First-principles data

Compound; Space group; Theory; Remark; Result
Pt; Fm-3m; r²SCAN; -; "density of states within about 0.2 eV of the Fermi level 1.687 states/eV per atom; mean Fermi velocity 4.481 10⁵ m/s"
tetragonal ZrAlC2; P4/mmm, tetragonal; PBE; -; "elastic constant C13 114.5 GPa; elastic constant C33 302.9 GPa; elastic constant C44 84.51 GPa; Poisson's ratio (Hill average) 0.273; longitudinal speed of sound in a polycrystal 8.011 km/s; transverse speed of sound in a polycrystal 4.475 km/s"
tetragonal LaOCl; P4/nmm, tetragonal; PBEsol; without LO-TO splitting; highest zone-center phonon frequency 461 cm-1
rhombohedral Mo3Fe3In2; R-3m, rhombohedral; PW91; -; "density of states within about 0.2 eV of the Fermi level 0.975 states/eV per atom; spin polarisation near the Fermi level 2.30 %; largest spin moment on one atom 2.081 μB"